Relaxed structures from a DFT study of an O vacancy near the interface of orthorhombic HfO2(100) on amorphous SiO2

They can include metastable forms and reference structures, such as a clean host or a free molecule. Learned potentials proposed many of the starting structures, and made any amorphous part.

A periodic cell (Hf100O347Si74, charge -1, net moment 1 μB), relaxed in HSE06:
521
Lattice="11.312 11.2991 0 -11.2096 11.2991 0 0 0 25.829" pbc="T T T"
O -1.619 7.951 0.017
O -1.55 19.268 0.014
O -0.028 21.509 0.042
O 2.911 5.964 0.141
O -4.543 12.369 0.095
O 2.944 17.297 0.132
O -6.311 7.609 0.209
O 4.955 7.611 0.223
O 6.772 12.353 0.165
O 0.355 6.769 0.333
O -4.025 8.827 0.274
O 7.246 8.847 0.254
O 9.332 13.202 0.287
O -6.138 15.486 0.326
O 0.416 18.074 0.317
O -8.799 10.912 0.388
O 2.372 10.899 0.373
O 4.925 15.433 0.402
Hf -2.179 4.104 0.954
Hf 1.113 4.968 0.981
Hf -8.793 13.119 0.954
Hf 2.395 13.102 0.959
Hf -2.092 15.42 0.994
Hf 1.173 16.278 0.967
Hf -7.693 9.283 1.07
Hf 3.523 9.286 1.065
Hf -0.029 8.595 1.189
Hf -4.456 10.71 1.195
Hf 0.049 19.865 1.201
Hf 4.652 5.827 1.292
Hf 6.807 10.657 1.279
Hf -0.978 11.938 1.307
Hf -5.224 14.058 1.252
Hf 5.917 14.077 1.349
Hf 4.673 17.148 1.284
Hf -3.068 7.365 1.408
Hf 10.483 11.909 1.432
Hf -3.009 18.686 1.402
O -2.556 10.624 1.824
O 8.765 10.722 1.754
O -6.956 12.944 1.768
O 4.247 12.904 1.772
O -0.388 3.694 1.85
O -4.705 6.159 1.865
O 1.837 8.422 1.884
O -0.302 15.106 1.904
O -4.657 17.552 1.915
O 1.921 19.745 1.892
O 0.945 1.091 2.448
O 2.018 3.377 2.44
O -5.921 10.062 2.378
O 5.279 10.055 2.389
O 0.936 12.408 2.416
O 7.707 14.611 2.419
O -3.562 14.666 2.441
O 2.077 14.671 2.443
O -2.407 5.573 2.579
O 3.161 5.564 2.608
O -7.097 7.877 2.636
O -1.375 7.888 2.558
O 4.133 7.883 2.643
O -2.37 16.923 2.606
O 3.222 16.865 2.625
O -1.333 19.221 2.558
O -0.297 10.189 2.66
O -4.72 12.329 2.694
O 6.493 12.307 2.73
O -0.206 21.494 2.674
O 0.708 6.104 2.951
O -3.777 8.544 3.037
O 7.466 8.706 2.961
O -8.226 10.709 3.016
O 2.983 10.704 2.995
O 5.323 15.315 3.01
O -5.946 15.382 2.959
O 0.77 17.484 2.954
O -1.494 1.625 3.109
O -1.491 12.953 3.073
Hf 0.26 2.839 3.608
Hf -4.236 5.095 3.634
Hf 2.401 7.297 3.595
Hf -6.592 11.831 3.57
Hf 4.611 11.805 3.578
Hf 0.298 14.114 3.582
Hf -4.19 16.408 3.637
Hf 2.471 18.609 3.604
Hf -2.036 9.652 3.706
Hf 9.243 9.673 3.703
Hf 5.621 8.561 3.945
Hf 1.211 10.851 3.928
Hf 3.428 4.065 3.98
Hf -1.005 6.279 4.013
Hf -5.621 8.56 3.951
Hf -9.984 10.841 3.969
Hf -3.297 13.12 4.012
Hf 7.964 13.106 4.011
Hf 3.455 15.357 3.997
Hf -0.945 17.58 4.018
O -0.96 4.221 4.525
O -5.47 6.493 4.476
O 5.798 6.519 4.49
O 1.237 8.752 4.489
O -3.197 11.062 4.536
O 8.076 11.066 4.532
O -7.709 13.272 4.452
O 3.543 13.271 4.462
O -0.906 15.531 4.534
O 1.314 20.064 4.506
O 0.517 1.284 5.011
O -6.211 10.327 5
O 5.044 10.323 5
O 0.546 12.576 5.01
O 7.319 14.856 5.045
O -1.679 19.381 5.043
O 2.749 5.805 5.09
O -1.729 8.065 5.058
O -3.947 14.867 5.056
O 2.79 17.103 5.097
O 1.674 3.539 5.208
O -2.833 5.804 5.199
O -7.333 8.054 5.239
O 3.919 8.061 5.238
O -0.599 10.338 5.243
O 1.715 14.83 5.21
O -2.781 17.113 5.214
O -0.533 21.643 5.246
O -5.064 12.603 5.295
O 6.216 12.597 5.317
O 0.178 6.513 5.719
O -4.347 8.796 5.691
O 6.922 8.799 5.668
O 2.449 11.05 5.69
O -8.8 11.053 5.715
O 9.18 13.327 5.749
O 4.702 15.549 5.711
O -6.549 15.556 5.702
O 0.226 17.822 5.732
O -2.086 13.329 5.751
Hf 0.07 8.601 6.239
Hf 2.34 13.082 6.248
Hf 0.124 19.903 6.249
Hf -2.195 4.071 6.274
Hf 4.551 6.329 6.252
Hf -4.44 10.858 6.254
Hf 6.822 10.851 6.259
Hf -8.91 13.097 6.251
Hf -2.143 15.377 6.273
Hf 4.604 17.618 6.253
Hf 1.357 5.113 6.634
Hf -3.178 7.401 6.578
Hf -7.621 9.643 6.591
Hf 3.623 9.649 6.584
Hf -0.897 11.927 6.59
Hf 10.372 11.931 6.591
Hf -5.379 14.176 6.643
Hf 5.878 14.169 6.644
Hf 1.403 16.409 6.639
Hf -3.13 18.704 6.578
O -4.868 6.207 7.105
O 1.906 8.529 7.125
O -4.818 17.517 7.111
O 1.962 19.832 7.13
O -0.367 3.964 7.162
O -2.63 10.792 7.167
O 8.636 10.798 7.165
O -7.1 13.046 7.181
O 4.154 13.041 7.178
O -0.319 15.268 7.171
O 0.827 1.141 7.572
O -1.4 7.934 7.63
O -5.872 10.209 7.632
O 5.381 10.21 7.625
O 0.87 12.438 7.572
O -1.351 19.238 7.626
O 3.137 5.647 7.666
O -3.607 14.733 7.704
O 7.653 14.728 7.699
O 3.187 16.944 7.669
O -2.518 5.667 7.814
O -7.001 7.948 7.837
O 4.256 7.951 7.835
O -0.27 10.177 7.793
O -2.469 16.972 7.82
O -0.215 21.479 7.797
O 1.982 3.382 7.909
O -4.715 12.46 7.94
O 2.029 14.68 7.912
O 6.542 12.458 7.952
O 0.765 6.239 8.334
O -3.762 8.527 8.329
O 7.495 8.543 8.322
O 0.816 17.542 8.337
O -1.523 1.744 8.415
O -8.192 10.784 8.359
O 3.06 10.787 8.353
O -1.475 13.042 8.415
O -5.975 15.249 8.409
O 5.285 15.245 8.413
Hf 2.491 7.402 8.847
Hf 0.182 2.873 8.917
Hf -4.344 5.198 8.883
Hf -2.072 9.7 8.852
Hf 9.191 9.704 8.852
Hf -6.49 11.94 8.925
Hf 4.765 11.939 8.923
Hf 0.229 14.172 8.919
Hf -4.291 16.5 8.884
Hf 2.545 18.7 8.85
Hf -10.04 10.784 9.125
Hf 1.213 10.784 9.123
Hf -1.092 6.398 9.159
Hf -1.04 17.698 9.161
Hf 3.412 4.022 9.324
Hf -5.584 8.672 9.268
Hf 5.674 8.674 9.264
Hf -3.314 13.22 9.322
Hf 7.947 13.218 9.323
Hf 3.461 15.321 9.324
O 1.207 8.733 9.641
O 1.26 20.033 9.644
O -5.586 6.578 9.673
O 5.676 6.582 9.674
O -0.984 4.331 9.811
O -0.933 15.633 9.817
O -3.019 11.219 9.946
O 8.245 11.22 9.948
O -7.69 13.253 9.971
O 3.568 13.253 9.97
O 0.638 1.221 10.079
O 0.683 12.519 10.081
O 2.723 5.816 10.23
O -1.7 8.138 10.214
O -6.116 10.436 10.222
O 5.142 10.436 10.219
O 2.773 17.114 10.232
O -1.65 19.439 10.212
O -0.597 10.342 10.329
O -0.542 21.643 10.331
O -2.882 5.952 10.37
O -3.938 15.004 10.386
O 7.324 15.002 10.383
O -2.831 17.253 10.373
O -7.392 8.17 10.513
O 3.867 8.171 10.509
O 1.6 3.531 10.601
O -5.051 12.754 10.59
O 6.21 12.753 10.595
O 1.647 14.83 10.601
O -4.292 8.922 10.946
O 6.967 8.923 10.943
O 0.001 6.543 10.994
O -6.576 15.592 11.032
O 4.683 15.591 11.033
O 0.053 17.845 10.998
O -2.156 2.203 11.132
O -9.003 10.815 11.096
O 2.255 10.815 11.093
O -2.106 13.503 11.132
Hf 4.443 6.384 11.41
Hf 0.12 8.636 11.409
Hf 4.494 17.681 11.412
Hf 0.173 19.937 11.411
Hf -2.253 4.261 11.465
Hf -9.045 12.849 11.483
Hf 2.212 12.849 11.482
Hf -2.204 15.561 11.469
Hf -4.555 10.929 11.635
Hf 6.703 10.928 11.635
Hf -1.273 11.709 11.645
Hf 9.986 11.708 11.647
Hf 1.23 5.255 11.823
Hf -3.06 7.535 11.813
Hf 1.279 16.553 11.826
Hf -3.01 18.836 11.813
O -4.9 6.336 12.135
Hf -5.32 14.342 12.076
Hf 5.94 14.341 12.075
O -4.849 17.635 12.135
O 1.81 8.211 12.274
Hf -7.924 9.471 12.28
Hf 3.334 9.468 12.273
O 1.862 19.517 12.28
O -0.445 3.979 12.487
O -0.398 15.279 12.494
O 0.279 1.478 12.579
O -2.829 11.049 12.564
O 8.428 11.049 12.565
O 0.33 12.778 12.582
O 3.006 5.788 12.8
O 3.054 17.092 12.801
O -1.396 8.158 12.858
O -0.306 10.288 12.901
O -7.75 12.298 12.934
O 3.508 12.303 12.931
O -1.344 19.458 12.857
O -0.259 21.589 12.904
O -2.501 5.785 12.955
O -6.097 10.356 13.045
O 5.158 10.357 13.039
O -2.452 17.087 12.958
O -6.656 7.713 13.139
O 4.603 7.714 13.135
O -5.134 12.561 13.09
O 6.123 12.561 13.095
O 1.895 3.261 13.242
O 1.942 14.57 13.239
O -3.758 15.09 13.196
O 7.504 15.087 13.192
Si 0.282 2.864 13.384
Si 0.331 14.163 13.389
Si -5.176 7.2 13.546
Si 6.083 7.201 13.544
O -3.987 8.238 13.524
O 7.27 8.241 13.522
O -6.676 14.702 13.558
O 4.584 14.709 13.556
O 0.804 5.827 13.748
Si -6.43 11.81 13.746
Si 4.825 11.81 13.742
O 0.852 17.132 13.75
Si -0.949 9.257 13.988
Si -0.9 20.555 13.99
Si -3.462 5.135 14.111
Si -3.412 16.437 14.115
O -8.537 9.843 14.157
O 2.722 9.839 14.15
Si 2.281 6.101 14.288
Si 2.329 17.408 14.29
Si 3.163 3.489 14.361
Si 3.212 14.798 14.353
O -4.797 5.981 14.589
O -4.749 17.284 14.59
O -0.269 2.673 14.84
O 0.321 8.704 14.802
O -0.216 13.967 14.845
O 0.371 20.008 14.806
O 2.89 4.867 15.146
Si 1.894 8.902 15.147
O -2.075 9.593 15.101
O 9.182 9.584 15.103
O 2.942 16.173 15.145
O 2.547 7.415 15.161
O 2.594 18.719 15.167
Si 1.943 20.207 15.154
O -6.446 11.972 15.374
O 4.8 11.967 15.371
O 2.9 13.641 15.447
O -2.58 4.971 15.451
O -8.353 13.634 15.46
O -2.532 16.277 15.456
O -10.832 11.596 15.956
O 0.433 11.587 15.956
Si -0.233 1.766 16.172
Si -0.183 13.053 16.175
Si -7.107 13.117 16.347
Si 4.14 13.118 16.335
O -1.783 7.343 16.414
O -1.71 18.636 16.423
O -6.171 14.449 16.509
O 5.09 14.439 16.503
Si -2.068 8.933 16.595
O -1.731 12.852 16.585
O 9.53 12.868 16.583
Si -2.013 20.223 16.597
Si -1.881 5.76 16.691
O 1.819 9.506 16.669
Si -1.823 17.053 16.699
O 1.863 20.815 16.675
O -0.484 5.016 17.033
O -0.429 16.298 17.028
Si 0.585 10.446 17.121
Si 0.628 21.757 17.124
O 0.555 2.636 17.28
O 0.605 13.919 17.288
O -3.735 14.375 17.274
O 7.519 14.367 17.296
O -3.486 9.149 17.401
O 7.775 9.119 17.401
O -0.82 9.644 17.365
O -0.779 20.957 17.368
Si -5.19 14.886 17.715
Si 6.059 14.877 17.717
O 3.715 12.687 17.845
Si -2.55 13.461 17.832
Si 8.721 13.467 17.839
O -7.509 12.674 17.861
Si -0.206 3.811 18.092
O -2.667 5.559 18.071
Si -0.16 15.096 18.094
O -5.129 16.458 18.121
O 6.111 16.452 18.112
O -2.597 16.857 18.086
O -10.366 11.295 18.476
O 0.911 11.272 18.475
O -1.555 3.097 18.675
O 8.104 12.246 18.679
O -3.192 12.254 18.672
O -1.51 14.385 18.672
Si -4.199 8.91 18.867
Si 7.078 8.884 18.873
Si -3.959 5.802 18.968
O -5.658 14.066 19.018
O 5.58 14.051 19.017
Si -3.887 17.084 18.993
O 5.468 9.042 19.163
O -5.812 9.056 19.156
O 0.682 4.315 19.313
O -3.973 7.372 19.255
O 7.307 7.355 19.288
Si -6.943 13.147 19.329
Si 4.281 13.145 19.313
O 0.723 15.605 19.318
O 1.284 6.879 19.67
O 1.34 18.167 19.665
O -3.486 9.934 19.892
O 7.813 9.91 19.881
Si 0.332 10.918 19.942
Si 0.403 22.214 19.949
O -1.217 11.229 20.017
Si -2.794 11.388 19.972
Si 8.491 11.365 19.97
O 0.61 20.633 20.021
O 0.557 9.343 20.067
O 10.067 11.246 20.081
O 4.744 11.837 20.113
O -6.452 11.864 20.15
O -3.825 5.053 20.384
Si 1.181 5.415 20.352
O -8.178 8.698 20.397
O 3.089 8.697 20.392
O -7.915 13.955 20.361
O 3.327 13.951 20.363
O -3.754 16.322 20.402
Si 1.212 16.709 20.356
Si 1.6 19.503 20.544
Si 1.555 8.207 20.558
Si -6.573 8.78 20.584
Si 4.694 8.77 20.586
O 2.655 5.086 20.887
O 2.674 16.373 20.918
O -10.166 11.713 21.119
O 1.036 11.759 21.105
O -6.114 15.614 21.23
O 5.119 15.627 21.204
O -6.052 7.429 21.314
O 5.208 7.426 21.326
O -3.223 12.202 21.265
O 8.011 12.155 21.265
Si 3.574 3.888 21.415
Si 3.606 15.178 21.422
O 0.207 5.492 21.647
O 0.227 16.807 21.64
O -6.2 9.907 21.686
O 5.063 9.912 21.677
Si -6.478 11.487 21.731
Si 4.72 11.477 21.695
Si -4.607 15.88 21.703
Si 6.624 15.9 21.667
O 1.077 7.91 22.079
O 1.097 19.227 22.061
O 7.284 14.548 22.227
O 3.293 11.725 22.343
O -3.957 14.543 22.296
O -7.911 11.761 22.366
Si 7.274 12.956 22.415
Si -9.487 11.948 22.55
Si 1.722 11.962 22.537
O 5.773 12.377 22.524
Si -3.912 12.946 22.498
O -5.411 12.334 22.585
O -4.763 5.753 22.803
Si 0.467 6.592 22.817
O -4.687 17.063 22.81
Si 0.497 17.907 22.806
Si -5.787 7.01 22.857
Si 5.482 7.004 22.868
O 3.341 3.663 23.006
O 3.41 14.941 23.017
O 1.387 2.116 23.146
O 1.422 13.437 23.127
O 4.101 6.663 23.613
O 1.205 10.882 23.634
O 4.14 17.988 23.604
O -0.89 6.734 23.672
O -5.068 8.191 23.721
O 6.171 8.209 23.727
O -9.992 10.865 23.654
O -0.854 18.047 23.668
O 1.632 6.189 23.84
O -3.018 12.644 23.794
O 8.118 12.693 23.772
O 1.674 17.515 23.821
Si 2.503 2.837 24.123
Si 2.538 14.126 24.124
Si 2.85 6.917 24.639
Si 2.885 18.246 24.626
O -7.894 13.031 24.948
O 3.31 12.994 24.947
O 2.682 8.441 25.14
O 2.723 19.767 25.139
Si -5.384 8.645 25.22
Si 5.865 8.658 25.231
Si -10.1 11.054 25.238
Si 1.071 11.068 25.218
Si -1.098 6.416 25.266
Si 7.954 13.204 25.268
Si -1.053 17.72 25.26
Si -2.981 12.909 25.404
O 1.882 3.557 25.498
O -0.607 4.778 25.525
O 1.915 14.855 25.493
O -0.548 16.089 25.521
O -6.074 10.061 25.585
O 5.187 10.077 25.621
O 7.462 14.699 25.622
O 0.545 12.532 25.72
O -3.504 14.49 25.677
O 0.595 1.217 25.754
O -2.65 5.865 25.807
O -0.155 10.198 25.822
O -2.601 17.183 25.816
